## ZrS₃(001) [P2₁/m] covered by Cs₂ZrCl₆(110) [Fm3̄m]
r²SCAN+rVV10 with HSE06 band edges results
valence band step from ZrS₃ to Cs₂ZrCl₆: -1.51 eV
conduction band step from ZrS₃ to Cs₂ZrCl₆: 1.44 eV

## As₂Te₃(001) [C2/m] covered by BaMg₂Sb₂(101̄1) [P3̄m1]
r²SCAN+rVV10 with HSE06 band edges results
valence band step from As₂Te₃ to BaMg₂Sb₂: 0.41 eV
conduction band step from As₂Te₃ to BaMg₂Sb₂: 0.91 eV

## RuIn₃(101) [P4₂/mnm] covered by LiAlGe(110) [F4̄3m]
r²SCAN+rVV10 with HSE06 band edges results
valence band step from RuIn₃ to LiAlGe: 0.40 eV
conduction band step from RuIn₃ to LiAlGe: 0.16 eV

## AgInS₂(110) [I4̄2d] covered by AlGaAs₂(112) [P4̄m2] [zincblende (110)], fit 2
r²SCAN+rVV10 with dielectric-dependent hybrid r²SCAN band edges results
remark: not checked against measurements
valence band step from AgInS₂ to AlGaAs₂: 0.76 eV
conduction band step from AgInS₂ to AlGaAs₂: 0.85 eV